Simulation summary

intermediate in the gas-phase ligand-exchange reaction Co(CH<sub>2</sub>CHCH<sub>2</sub>)(CO)<sub>3</sub> + BCl<sub>3</sub> → CoCl(CO)<sub>3</sub> + BCl<sub>2</sub>CH<sub>2</sub>CHCH<sub>2</sub>, on the singlet surface, new bonds made with the old ones still present; ωB97X-D3(BJ); d(B–C) for the bond formed by the reaction 1.60 Å; Mayer bond order for the boron–carbon bond established in the course of the reaction 1.08